DFT results

crystal & space group & method & static dielectric constant \\
\hline
trigonal Mg$_{3}$O(CN$_{2}$)$_{2}$ & P$\bar{3}$m1, trigonal & r²SCAN & 9 \\
Se8IBr & P1 & r²SCAN+D4 & 10 \\
tetragonal SrHgF$_{4}$ (strontium mercury fluoride) & I4$_{1}$/amd, tetragonal & r²SCAN+rVV10 & 9 \\
Na3LaBr6 & R3 & r²SCAN+rVV10 & 6 \\
Al(SO4)F & Pna21 & HSE06 & 6 \\
wolframite-type indium orthotantalate & - & r²SCAN & 17 \\
triclinic Be$_{3}$H$_{4}$ClF & P1, triclinic & HSE06 & 4 \\
orthorhombic CaLu$_{2}$O$_{4}$ (calcium lutetium oxide) & Cmcm, orthorhombic & PBEsol & 22 \\
monoclinic CaBr$_{2}$ (calcium dibromide) & C2/c, monoclinic & r²SCAN & 6 \\
triclinic PN$_{2}$H (phosphorus nitride imide) & P1, triclinic & r²SCAN & 4 \\